First-principles data

- Sr12Ti8O27 [P-1, triclinic]: r2SCAN+U electrons per atom (filled shells, Ti 3d) 2.0, band centre from the valence band top (filled shells, Ti 3d) -5.67 eV, electrons per atom (filled shells, O 2p) 5.1, band centre from the valence band top (filled shells, O 2p) -4.95 eV
- WMoB2 [Amm2]: r²SCAN field gradient Vzz (W) 3.94 ×10²¹ V/m², field gradient's asymmetry (W) 0.02, field gradient Vzz (Mo) 1.79 ×10²¹ V/m², field gradient's asymmetry (Mo) 0.06, quadrupole coupling size (Mo) 0.950 MHz, highest NQR line (Mo) 0.285 MHz
- Fe2NiIr [Pmmm, orthorhombic]: r²SCAN absorption of a small sphere in water (400 to 700 nm) 8.4 μm²/μm³, absorption of a small sphere in water (700 to 1350 nm) 2.6 μm²/μm³
- Na2ZrGeS5 [Cmc21, orthorhombic]: HSE calculated least direct gap 1.94 eV, calculated band gap with spin-orbit coupling 1.94 eV
- needle-like strontium hafnium selenide: r2SCAN+rVV10 distance to the next valence band 0.12 eV
- SrCa4Se5 [C2/m, monoclinic]: r2SCAN+rVV10 mean electron effective mass 0.40 m_e
- LaScZn2Ga2 [P-3m1]: r²SCAN elastic constant (C11) 174 GPa, elastic constant (C12) 40.6 GPa, elastic constant (C13) 42.9 GPa, elastic constant (C33) 120 GPa, elastic constant (C44) 59.9 GPa, elastic constant (C14) 7.6 GPa
- Yb(OH)2Cl [Pnma]: r2SCAN+rVV10 gap slope with pressure 36.2 meV/GPa, calculated gap slope with log volume -2.19 eV, calculated least direct gap slope with log volume -2.28 eV, log moment slope with log volume -0.02, hydrostatic bulk modulus 60.4 GPa
- ScCo4Al [F-43m, cubic]: r²SCAN formation energy -0.3 eV/atom
- LaMgAgIn [F-43m]: r²SCAN permittivity at 633 nm (ε1) -7.5, permittivity at 633 nm (ε2) 22
- SrMgCuZn2 [Imm2]: r²SCAN resistivity times mean free path along worst axis 13.3 ×10⁻¹⁶ Ω m²
- Ti2NbGe2 [P4/mbm, tetragonal]: r²SCAN states at the Fermi level 0.47 per eV per atom
- CaPd3Pt2 [P6/mmm, hexagonal]: r²SCAN colour CIELAB (L*) 84, colour CIELAB (a*) -1, colour CIELAB (b*) 4, colour CIELAB (C*) 4
- MgZrAu2Zn2 [P-3m1, trigonal]: r²SCAN interband ε2 (0.5 eV) 70, interband ε2 (0.75 eV) 33, interband ε2 (1 eV) 18, interband ε2 (1.25 eV) 11, interband ε2 (1.5 eV) 10, interband ε2 (2 eV) 14
- Sr3Sc(BO3)3 [R-3, rhombohedral]: r²SCAN mean electron effective mass 20.00 m_e
- LaRh2As [Cmcm, orthorhombic]: r²SCAN elastic constant (C44) 49.4 GPa, elastic constant (C55) 71.2 GPa, elastic constant (C66) 44.2 GPa